DFT results

Q: What does PW91 give for ordered Li9Si2.5Ge1.5 (space group P3m1, No. 156)?
A: The computed band-gap energy is 0.00 eV.

In experiments on bulk NbN (δ, cubic, Fm-3m), the band gap is 0 eV (a metal, no gap).
Q: What does GGA-PBEsol give for the (11-20) surface of delta′-niobium nitride (5.9-Å-thick slab)?
A: The computed band-gap energy is 0.00 eV.